First-principles data

compound	space group	case	method	remark	result
FeB-type TiSi	Pnma	(100) face, 6.5 Å film	PET-MAD-S 1.6 (machine-learned potential)	-	surface energy 2.7 J/m²
ordered Hf₀.₅Ti₀.₅N	Pmmn	(001) face, 6.2 Å film	DFT (PBE)	-	mean distance to the nearest neighbour 2.117 Å; distance between the film's outermost nuclei 4.431 Å; shortest distance between two atoms 2.113 Å
ordered In₀.₄Ga₀.₆Sb	Cm	neutral indium vacancy defect (VIn) (site 2 of 2), 30-atom cell	PBEsol+D3(BJ)	doubtful: the moment doesn't fit the electron count, so bands are partly filled on this k-mesh	theoretical gap between filled and empty levels 0.000 eV
WNbSSe₃	P3m1	-	GFN1-xTB (tight binding)	-	density of states within about 0.4 eV of the Fermi level 0.549 states/eV per atom